Computed values

PBEsol on HSE06 geometries run on wurtzite gallium mononitride [P6_3mc, no. 186], Ti_Ga center, charge 0, spin 1/2, about Cs symmetry, nucleus: Ga with 4 N at 1.94 to 1.96 Å, 3.23 Å from the atom with the most spin, mean of 2 alike (remark: the isotropic part lacks core polarization) finished: Fermi contact term for ⁶⁹Ga = 66.7 MHz, anisotropic part (A∥ − a_iso)/2 of the ⁶⁹Ga hyperfine interaction = 1.74 MHz
PBEsol on HSE06 geometries run on beta-Ga2O3 [C2/m], N on O's site next to a vacancy of O, charge +2, spin 1/2, on the O site with 4 Ga at a mean 2.01 Å and the O site with 3 Ga at a mean 1.87 Å, about C1 symmetry, nucleus: Ga with 3 O at 1.84 to 1.87 Å and 1 N at 1.89 Å, 1.89 Å from the atom with the most spin (remark: the isotropic part lacks core polarization) finished: Fermi contact term for ⁶⁹Ga = -111 MHz, anisotropic part (A∥ − a_iso)/2 of the ⁶⁹Ga hyperfine interaction = 2.77 MHz